{"compound": "Y4SiPS2", "space_group": "P2/m", "method": "r2SCAN", "average Y Bader charge [e]": 1.79, "average Si Bader charge [e]": -2.09, "average P Bader charge [e]": -1.97, "average S Bader charge [e]": -1.55}
{"compound": "LiHfO(PO₄)", "space_group": "C2/c, monoclinic", "method": "r2SCAN", "electron effective mass along [010] [m_0]": 1.1, "electron effective mass in a direction tilted 19 degrees from the a axis [m_0]": 1.5, "conduction-band effective mass at 19° from the normal to the (001) plane [m_0]": 3.6}
{"compound": "Mg₆Co₂In", "space_group": "Immm, orthorhombic", "method": "r2SCAN", "net spin moment [μ_B/atom]": 0.3}
{"compound": "Ca₃CrN₃", "space_group": "Cmcm, orthorhombic", "method": "r2SCAN", "average Ca Bader charge [e]": 1.42, "average Cr Bader charge [e]": 0.91, "average N Bader charge [e]": -1.73}
{"compound": "ordered MgIn₁.₅Ga₀.₅", "space_group": "Pmm2, orthorhombic", "method": "r2SCAN", "reflectance at a wavelength of 450 nm [%]": 81, "reflectance at a wavelength of 550 nm [%]": 84, "reflectance at a wavelength of 633 nm [%]": 87, "reflectance at a wavelength of 650 nm [%]": 87}
{"compound": "ZrRhIr2", "space_group": "P4/mmm", "method": "r2SCAN", "modulus of rigidity (G) [GPa]": 152, "Young's modulus E [GPa]": 383, "Poisson coefficient": 0.26, "mass per unit volume [g/cm^3]": 15.6, "bulk modulus under hydrostatic loading [GPa]": 270, "Ranganathan–Ostoja-Starzewski anisotropy index": 0.45}
{"compound": "TaCoRh", "space_group": "P6₃/mmc, hexagonal", "method": "r2SCAN", "reflectance at a wavelength of 450 nm [%]": 54, "reflectance at a wavelength of 550 nm [%]": 58, "reflectance at a wavelength of 633 nm [%]": 58, "reflectance at a wavelength of 650 nm [%]": 59}
{"compound": "PbHg₂ZnF₈", "space_group": "P2/m, monoclinic", "method": "r2SCAN", "E_f [eV per atom]": -2.0}